compound & space group & case & method & remark & result \\
\hline
C$_{12}$H$_{13}$CuN$_{3}$O$_{6}$ & P$\bar{1}$, no. 2 & - & r2SCAN+rVV10 & - & mean Bader basin volume (N) 10.1 Å³; mean Bader basin volume (H) 4.8 Å³; mean Bader basin volume (Cu) 10.4 Å³; mean Bader basin volume (C) 10.1 Å³; mean Bader basin volume (O) 16.3 Å³ \\
LaMnRhP$_{2}$ & I$\bar{4}$m2, no. 119 & - & DFT-r2SCAN & - & mean spins with what they induce (Mn) 3.61 μB \\
NiPdIn$_{4}$ & I4/mcm, no. 140 & - & DFT-r2SCAN & - & energy of formation -0.3 eV/atom \\
Na3Ca2UO6 & C2/m & - & r2SCAN+U & - & nearest neighbours (U–O) 2.16 Å; nearest neighbours (Ca–O) 2.36 Å; nearest neighbours (Na–O) 2.45 Å \\
Ta$_{2}$CoB$_{2}$ & Immm, no. 71 & - & DFT-r2SCAN & - & quadrupole coupling size (Co) 22.2 MHz; highest NQR line (Co) 4.46 MHz; field gradient Vzz (B) 0.50 ×10²¹ V/m²; field gradient's asymmetry (B) 0.54; quadrupole coupling size (B) 0.487 MHz; highest NQR line (B) 0.255 MHz \\
Ca$_{4}$Ir & I4$_{1}$/amd, no. 141 & 193Ir Mössbauer spectrum & DFT-r2SCAN & - & isomer shift against Ir metal (Ir) 2.46 mm/s \\
CrAu14Al & Amm2 & - & DFT-r2SCAN & - & sizes of spin moments (with spin-orbit coupling, Cr) 3.82 μB; net spin moment (with spin-orbit coupling) 4.46 μB per formula unit \\
BaIn$_{4}$Sn$_{3}$ & P4/mmm, no. 123 & - & DFT-r2SCAN & - & computed band gap 0.0 eV \\
SiAs4Se8 & F-43m & - & r2SCAN+rVV10 & - & distance to the next valence band 0.00 eV \\
MnCl2·2H2O & C2/m & - & r2SCAN+U+rVV10 & - & distance to the next valence band of its spin 0.19 eV \\
RbTlGeSe$_{2}$S & C2/m, no. 12 & - & r2SCAN + spin-orbit coupling & - & valence spin splitting 0.00 meV; valence spin splitting coefficient α 0.00 eV Å; conduction spin splitting 0.00 meV; conduction spin splitting coefficient α 0.00 eV Å \\
Ba3Ag2Te4 & C2/m & - & r2SCAN+rVV10 shifted to the HSE06 gap & - & refractive index at 589 nm (at 20° from c) 2.91; refractive index at 589 nm (along b) 2.99; refractive index at 589 nm (at 14° from a) 3.05 \\
Na2BaTiSe4 & I-42m & - & r2SCAN+rVV10 & - & hole mass (in the ab plane) 1.0 m_e; hole mass (along c) 1.1 m_e \\
Sr$_{2}$Pt$_{5}$Ga$_{4}$ & Fmmm, no. 69 & - & DFT-r2SCAN & metallic, and in good metals electrons carry most of the heat & bulk over shear modulus 2.15; longitudinal sound speed 4.05 km/s; transverse sound speed 2.17 km/s; mean sound speed 2.42 km/s; Debye temperature 267 K; minimum lattice thermal conductivity 0.64 W/(m K) \\
VO(H$_{2}$PO$_{2}$)$_{2}$·H$_{2}$O & C2/c, no. 15 & - & r2SCAN+U+rVV10 & - & nearest neighbours (H–O) 0.97 Å; nearest neighbours (H–P) 1.40 Å; nearest neighbours (P–O) 1.52 Å; nearest neighbours (V–O) 1.60 Å \\
ZnSiF6 & P-31c & - & r2SCAN shifted to the HSE06 gap & - & refractive index at long wavelengths 1.43; electronic permittivity 2.04; refractive index at 589 nm 1.43; birefringence at long wavelengths 0.004; birefringence at 589 nm 0.004; Abbe number 130 \\
NaInAs & C2/m, no. 12 & - & r2SCAN+rVV10 & - & energy above hull 0.0 meV/atom; cohesive energy 2.75 eV/atom; density 4.45 g/cm³ \\
Mn$_{3}$Cr$_{2}$Nb(PO$_{4}$)$_{6}$ & P1, no. 1 & - & DFT-HSE06 & - & computed least direct gap 1.51 eV \\
La$_{6}$In$_{5}$Sn & Cmmm, no. 65 & - & DFT-r2SCAN & - & mean Bader charge (La) 1.20 e; mean Bader charge (In) -1.14 e; mean Bader charge (Sn) -1.49 e \\
Zr$_{3}$C$_{2}$S & P6$_{3}$/mmc, no. 194 & - & DFT-r2SCAN & - & electrons per atom (filled shells, Zr 4d) 2.9; band centre from the Fermi level (filled shells, Zr 4d) -3.84 eV; electrons per atom (filled shells, C 2p) 3.3; band centre from the Fermi level (filled shells, C 2p) -3.46 eV; electrons per atom (filled shells, S 3p) 4.7; band centre from the Fermi level (filled shells, S 3p) -5.24 eV \\
Cu$_{2}$ZrTeSeS & C2/m, no. 12 & - & DFT-r2SCAN & - & energy above hull 44 meV/atom; cohesive energy 4.38 eV/atom; density 5.45 g/cm³; formation energy with spin-orbit coupling -0.834 eV/atom \\
Mg$_{2}$FePd$_{9}$ & P4/mmm, no. 123 & - & DFT-r2SCAN & - & volume 15 Å³/atom \\
ScCl3 & R-3 & - & r2SCAN+rVV10 & - & bulk modulus 17 GPa \\
Nb$_{8}$V$_{2}$W & C2/m, no. 12 & - & DFT-r2SCAN & - & resistivity times mean free path along worst axis 14.5 ×10⁻¹⁶ Ω m² \\
scandium disilicide & I4$_{1}$/amd, no. 141 & - & DFT-r2SCAN & - & unscreened plasma energy of free electrons 4.86 eV; least unscreened plasma energy over polarisations 2.71 eV; lowest plasmon 17.32 eV; sunlight absorbed by an opaque piece 41 %; daylight through a 10 nm film 24 %; width of hyperbolic range 0.00 eV \\
SrCa$_{2}$LaCo & P4/mmm, no. 123 & - & DFT-r2SCAN & - & quadrupole coupling size (Ca) 4.15 MHz; highest NQR line (Ca) 0.888 MHz; field gradient Vzz (La) 2.59 ×10²¹ V/m²; field gradient's asymmetry (La) 0.00; quadrupole coupling size (La) 12.9 MHz; highest NQR line (La) 2.77 MHz \\
RbTl4F12 & Im-3m & - & DFT-r2SCAN & - & states at the Fermi level per eV per atom of its element (Tl 6s) 0.17; states at the Fermi level per eV per atom of its element (Tl 6p) 0.018; states at the Fermi level per eV per atom of its element (F 2p) 0.021 \\
Pd$_{4}$Al$_{3}$Si & R3, no. 146 & - & DFT-r2SCAN & - & mean Bader charge (Pd) -1.49 e; mean Bader charge (Al) 1.86 e; mean Bader charge (Si) 0.39 e \\
MnPd$_{4}$PtAs & P4/mmm, no. 123 & - & DFT-r2SCAN & - & magnetisation 0.49 T; spin polarisation at Fermi level 39 % \\
C$_{6}$H$_{6}$N$_{4}$O$_{2}$ & P$\bar{1}$, no. 2 & - & r2SCAN+rVV10 & - & electrons per atom (filled shells, C 2p) 2.3; band centre from the valence band top (filled shells, C 2p) -5.66 eV; electrons per atom (filled shells, H 1s) 0.5; band centre from the valence band top (filled shells, H 1s) -6.92 eV; electrons per atom (filled shells, O 2p) 4.7; band centre from the valence band top (filled shells, O 2p) -2.90 eV \\
PtCuZn$_{2}$ & P4/mmm, no. 123 & - & DFT-r2SCAN & - & permittivity at 633 nm (ε1) -11; permittivity at 633 nm (ε2) 6.3 \\
Mg3HfCu8 & P3m1 & - & DFT-r2SCAN & - & states at the Fermi level 0.50 per eV per atom \\